Simulation summary

compound; symmetry; theory; volume [Å³/atom]
cubic Na2HgPb; F-43m; r²SCAN; 25.0
monoclinic RhH2F6; C2/c; r²SCAN+rVV10; 11.2
hexagonal Ti2PdPtGa2; P-6m2; r²SCAN; 15.2
monoclinic LiPSeS2; C2/m; r²SCAN; 22.0
hexagonal Sc2Co3Ga; P63/mmc; r²SCAN; 14.5
tetragonal Mg4PdCu3; P4/mmm; r²SCAN; 15.3
monoclinic Li4MgReO6; C2; r²SCAN; 8.9
Li3FeH7; Cm; r²SCAN; 6.8